Q: What does RPBE//rev-vdW-DF2 give for dissociation of adsorbed SiH2Br2 into SiH2Br* and Br* on Si-terminated Mo3Si(110) (remark: not checked against measurements)?
A: The reaction energy at infinite separation of the adsorbed species is -0.04 eV.

Task: estimate the ωB97M-V//r2SCAN+rVV10 result for the reaction NH2* + EtSH → SEt* + NH3 (EtSH = ethanethiol) on amorphous Si3N4 film surface with NH2 and NH site densities of 4.3 and 4.3 nm⁻², respectively (1.16 nm² periodic slab model) (remark: not checked against measurements; its edge-sharing tetrahedra may be unusually reactive; one patch of a glass that a learned potential made; the slab has a lower form).
Answer: reaction energy before product desorption, relative to the separated reactants -0.70 eV, reaction energy from the separated reactants to the separated products -0.18 eV and energy required to desorb the gaseous product 0.52 eV

Q: What does optB88-vdW//r2SCAN+rVV10 give for the reaction O-H* + Hf(MeCp)2Me(OMe) → O-Hf(MeCp)2Me* + MeOH (Hf(MeCp)2Me(OMe) = methoxo(methyl)bis(methylcyclopentadienyl)hafnium) at a full inhibitor layer of trimethoxy(propyl)silane (bound by Si(nPr)(OMe)3 + H* → SiC5H13O2* + CH4O; 2.8 per nm²), less one molecule per cell, on amorphous SiO2 with 4.1 OH/nm² (1.45 nm² periodic slab model) (remark: not checked against measurements; a spectator ligand has slipped on or left its metal; one patch of a glass that a learned potential made; the slab has a lower form)?
A: The reaction energy before product desorption, relative to the separated reactants is -0.54 eV.

Task: estimate the rev-vdW-DF2 result for CH3CHC* dissociation to CH2CHC* + H* at the (110) surface of molybdenum (remark: not checked against measurements).
Answer: reaction energy at infinite separation of the adsorbed species -0.57 eV

Task: estimate the r2SCAN+rVV10//rev-vdW-DF2 result for PH3* → PH2* + H* on the Si-terminated tetragonal MoSi2(112) surface (remark: not checked against measurements).
Answer: reaction energy at infinite separation of the adsorbed species -0.87 eV

Q: What does rev-vdW-DF2//r2SCAN+rVV10 give for the reaction Cl* + H* → HCl(g) (recombinative desorption) at the two atoms of one dimer (Si-Cl and Si-H) on otherwise clean Si(001)-2×1, strained by −1.5% in its plane (2.29 nm² cell) (remark: not checked against measurements)?
A: The reaction energy including product desorption is 2.62 eV.

Q: What does optB88-vdW//rev-vdW-DF2 give for the reaction H2O* + Cl* → HCl* + OH* on Al/Ni-terminated NiAl(110) (remark: not checked against measurements)?
A: The reaction energy at infinite separation of the adsorbed species is 0.56 eV.

Task: estimate the RPBE//rev-vdW-DF2 result for BH2Br* dissociation to BHBr* + H* at the (110) surface of tungsten (remark: not checked against measurements).
Answer: reaction energy at infinite separation of the adsorbed species -0.12 eV

Task: estimate the r2SCAN+rVV10//rev-vdW-DF2 result for the elementary step NiCl2* + Si* ⟶ NiCl* + SiCl* on Ni-terminated δ-phase Ni2Si(100) (axes b < a < c) (remark: this method puts whole depositions too far uphill; the surface itself rearranges).
Answer: reaction energy at infinite separation of the adsorbed species 0.01 eV

Task: estimate the RPBE//rev-vdW-DF2 result for Ti(NH3)I2* → Ti(NH3)I* + I* on N/Ti-terminated TiN(100) (remark: this method puts whole depositions too far uphill).
Answer: reaction energy at infinite separation of the adsorbed species 0.73 eV

Q: What does optB88-vdW//rev-vdW-DF2 give for Al(CH3)2Cl(ads) → Al(CH3)Cl(ads) + CH3(ads) on mixed-terminated (Al/Sc) Al3Sc(111) (remark: this method puts whole depositions too far uphill)?
A: The reaction energy at infinite separation of the adsorbed species is -0.08 eV.

Task: estimate the rev-vdW-DF2//r2SCAN+rVV10 result for the etch step *Al + *NH2 + HBr(g) → *Al-Br + NH3(g) (HBr turning NH2 into NH3) on AlN(10-10) with all top-layer Al and N atoms singly terminated by NH2 and H, respectively (lateral cell size: 0.93 nm²) (remark: not checked against measurements).
Answer: reaction energy from separated reactants to separated products -0.81 eV and energy of reaction for the most favourable site examined, with reactants and products at infinite separation -0.92 eV

Task: estimate the rev-vdW-DF2 result for *CCHCH2CCCH2CHC + *O → *CCHCH2CCCHCHC + *OH on Rh(211) (remark: not checked against measurements).
Answer: reaction energy at infinite separation of the adsorbed species -0.63 eV

Task: estimate the r2SCAN+rVV10//rev-vdW-DF2 result for CH3CH(CH2)NC(CH2)NC(CH3)CH3(ads) → CH3CH(CH2)NC(CH2)N(ads) + CH3CCH3(ads) on mixed-terminated (Ni/Si) NiSi(111) (remark: not checked against measurements; the surface itself rearranges).
Answer: reaction energy at infinite separation of the adsorbed species -0.49 eV

Task: estimate the rev-vdW-DF2 result for CHC* → C2* + H* on Al/Ir-terminated IrAl(110) (remark: not checked against measurements).
Answer: reaction energy at infinite separation of the adsorbed species 0.00 eV

Task: estimate the HSE06-D3(BJ)//r2SCAN+rVV10 result for the reaction Ge (adatom) + Al (top layer) → Ge (top layer) + Al (adatom) (an adatom's exchange into the top layer) on clean (10-10)-oriented AlN surface (1.23 nm² simulation cell) (remark: not checked against measurements).
Answer: net energy change on reaction, ΔE 1.22 eV

Q: What does rev-vdW-DF2 give for the reaction cyclo[CH(SiCl)CHCHCHCH]* → (Cp)* + SiCl* on Si-terminated NiSi2(111) (remark: not checked against measurements)?
A: The reaction energy at infinite separation of the adsorbed species is 0.34 eV.

Q: What does RPBE//rev-vdW-DF2 give for the reaction AlH2Cl* → AlH2* + Cl* on Cu(111) (remark: this method puts whole depositions too far uphill)?
A: The reaction energy at infinite separation of the adsorbed species is 0.69 eV.

Q: What does optB88-vdW//rev-vdW-DF2 give for the reaction Al(iPr-amd)(CH3)* → Al(CH3)* + iPr-amd* on Al/Co-terminated CoAl(110) (iPr-amd: N,N'-diisopropylacetamidinate) (remark: this method puts whole depositions too far uphill)?
A: The reaction energy at infinite separation of the adsorbed species is 0.06 eV.

Task: estimate the r2SCAN+rVV10//rev-vdW-DF2 result for the surface reaction CH3NC(ads) → CH3N(ads) + C(ads) on Si-terminated C49-TiSi2(021) (indexed with a < c < b) (remark: not checked against measurements).
Answer: reaction energy at infinite separation of the adsorbed species -1.26 eV

Task: estimate the RPBE//rev-vdW-DF2 result for the reaction SiH3CH3* → CH3* + SiH3* on Si-terminated PtSi(011) (axes b < a < c) (remark: not checked against measurements).
Answer: reaction energy at infinite separation of the adsorbed species -1.36 eV

Task: estimate the r2SCAN+rVV10 result for the etch step (*Si)2(*SiCl)GeCl + Cl(g) → Ge-Cl-Si, with the radical bridging the two atoms whose bond has parted (Cl• breaking the Ge-Si dimer bond, from the Ge side) on Si0.5Ge0.5(100)-(2×1), with one Cl on each dimer atom (at a site where one Ge atom starts bonded to Cl at 2.16, Si at 2.40, Si at 2.41, Si at 2.46 Å, 1.22 nm² cell) (remark: not checked against measurements; its electronic state is in doubt; one random arrangement of the alloy; other bonds change too; without the halogen atom's spin-orbit coupling).
Answer: E(product) − E(separated reactants) -1.52 eV

Task: estimate the optB88-vdW//r2SCAN+rVV10 result for the reaction TiCl4 → TiCl3* + Cl* (with one of the surface's OH pulled off it and onto the Ti, so that the unit has no bond to the surface) on Cu2O(100) surface bearing 5.6 bridging OH groups per nm², representing the native oxide of copper (1.43 nm² periodic slab model) (remark: not checked against measurements; a product has no bond to the surface, and might desorb).
Answer: reaction energy before product desorption, relative to the separated reactants -1.58 eV

Q: What does r2SCAN on r2SCAN+rVV10 geometries give for the reaction Ti-O + HF → Ti-F + H-O of one molecule with one Ti-O bond in vitreous TiO2 (breaking one 1.88 Å bond, chosen for its low saddle-point energy, between an attacked Ti with 6 O ligands and a leaving O linking 3 Ti at 94° and 131° to the bond) (remark: the same calculation in r2SCAN+rVV10 missed its lab check on reaction energies; a learned potential made the glass; other bonds change too; the search is unsure in glasses with a metal; the attacked bond doesn't fully break)?
A: The reaction energy ΔE referenced to the isolated molecule and the bare glass, negative if favorable is -0.29 eV.

Q: What does rev-vdW-DF2 give for the AlH3Cl* → AlH3* + Cl* step on the Al-terminated γ-TiAl(110) slab (remark: this method puts whole depositions too far uphill; a bond is so stretched that an adsorbate may be little more than its pieces)?
A: The reaction energy at infinite separation of the adsorbed species is 0.59 eV.

Q: What does optB88-vdW//rev-vdW-DF2 give for the reaction Mo(CH3NCH2)* → Mo* + CH3NCH2* on Mo/N-terminated β-Mo2N(001) (remark: this method puts whole depositions too far uphill)?
A: The reaction energy at infinite separation of the adsorbed species is -0.02 eV.

Task: estimate the r2SCAN+rVV10//rev-vdW-DF2 result for the reaction NH2NH* → NHNH* + H* on Ru(10-15) (remark: not checked against measurements).
Answer: reaction energy at infinite separation of the adsorbed species -0.61 eV

Task: estimate the optB88-vdW//rev-vdW-DF2 result for the reaction chain-C6* → CCCC* + C2* on Si-terminated TaSi2(10-12) (chain-C6: a chain of bare carbon atoms) (remark: not checked against measurements).
Answer: reaction energy at infinite separation of the adsorbed species 0.06 eV

Q: What does r2SCAN+rVV10//rev-vdW-DF2 give for the WF6 + SiH3 → WF5 + SiH3F reaction with all species adsorbed on the Si-terminated (112) surface of the tetragonal phase of WSi2 (remark: this method puts whole depositions too far uphill)?
A: The reaction energy at infinite separation of the adsorbed species is 0.14 eV.

Task: estimate the r2SCAN+rVV10//rev-vdW-DF2 result for the reaction SiO* → O* + Si* on Si-terminated MnP-type RhSi(011) (axes b < a < c) (remark: not checked against measurements).
Answer: reaction energy at infinite separation of the adsorbed species 1.33 eV

Q: What does rev-vdW-DF2 on r2SCAN+rVV10 geometries give for the reaction Ge-O + H2O → Ge-OH + H-O of one molecule with one Ge-O bond in amorphous GeO2 (at one 1.75 Å bond picked as typical, with the attacked Ge bonded to 4 O, and the leaving O to 2 Ge at an angle of 132° to the bond) (remark: the same calculation in r2SCAN+rVV10 missed its lab check on reaction energies; a learned potential made the glass; the attacked bond doesn't fully break)?
A: The reaction energy ΔE referenced to the isolated molecule and the bare glass, negative if favorable is 0.23 eV.

Q: What does RPBE//r2SCAN+rVV10 give for the etch step (*N)(*O)2Si(NH2) + HF(g) + H2O(g) → (*N)(*O)2SiF + H2O(g) + NH3(g) (HF replacing NH2, with H2O as the proton's relay) on amorphous Si2N2O with 1.7 NH2, 3.4 OH and 3.4 NH per nm² (at the Si that starts bonded to O at 1.63, O at 1.64, N at 1.71 and N at 1.72 Å, whose 1.71 Å bond breaks, 1.18 nm² cell) (remark: not checked against measurements; its edge-sharing tetrahedra may be unusually reactive; one patch of a glass that a learned potential made; one site of one small amorphous model; the surface is metastable, as it has a lower form)?
A: The reaction energy from separated reactants to separated products is -0.94 eV, the reaction energy ΔEr (free reactants to adsorbed products, desorption excluded) is -1.41 eV and the combined desorption energy of the two volatile products is 0.47 eV.